* Y2CrSbO7 (Imma, #74): r²SCAN+U calculated VBM–CBM gap 2.23 eV